* wurtzite GaN (No. 186), interstitial N, charge +2, spin 1/2, about C1 symmetry, nucleus: Ga with 4 N at 1.92 to 1.95 Å, 5.38 Å from the atom with the most spin: HSE (remark: the isotropic part lacks core polarization) ⁶⁹Ga principal hyperfine coupling constant (smallest in magnitude) 7.08 MHz, middle principal value of A(⁶⁹Ga) by magnitude 7.40 MHz, ⁶⁹Ga A-tensor eigenvalue of largest magnitude 10.9 MHz
* beta-Ga₂O₃, N-for-O substitution, charge 0, spin 1/2, on the O site with 3 Ga at a mean 1.87 Å, about Cs symmetry, nucleus: Ga with 3 O at 1.84 to 1.87 Å and 1 N at 1.88 Å, 1.88 Å from the atom with the most spin, mean of 2 alike: HSE (remark: the isotropic part lacks core polarization) ⁶⁹Ga principal hyperfine coupling constant (smallest in magnitude) -119 MHz, middle principal value of A(⁶⁹Ga) by magnitude -127 MHz, ⁶⁹Ga A-tensor eigenvalue of largest magnitude -129 MHz
* InGaZnO₄ (No. 10), P-for-O substitution, Ga and Zn ordered in rows, charge +2, spin 1/2, on the O site with 2 Ga and 2 Zn at a mean 2.03 Å, about C1 symmetry, nucleus: Ga with 4 O at 1.85 to 2.18 Å and 1 P at 2.32 Å, 2.32 Å from the atom with the most spin: HSE (remark: this charge is never the stable one; the isotropic part lacks core polarization) ⁶⁹Ga principal hyperfine coupling constant (smallest in magnitude) 10.3 MHz, middle principal value of A(⁶⁹Ga) by magnitude 11.5 MHz, ⁶⁹Ga A-tensor eigenvalue of largest magnitude 36.5 MHz